DFT results

When tetragonal Al3FeCo2Ni2 (I4mm) (ε = +1.6% along [100], all other strain components zero) is calculated with GGA-PBE, the calculated E_gap is 0.00 eV. We ran PET-OMat-S (machine-learned potential) on monoclinic FeTaO4 (P2_1/c) and found that its volume per atom is 11.5 Å^3/atom. When orthorhombic RuGe2 (Cmce) (under biaxial strain of +2% in the (001) plane) is calculated with DFT-LDA, the DOS within ~0.4 eV of EF is 0.596 states/eV per atom. We ran PW91 on trigonal Cs2PbSiO4 (P-3m1) and found that its DOS within ~0.2 eV of EF is 0.553 states/eV per atom.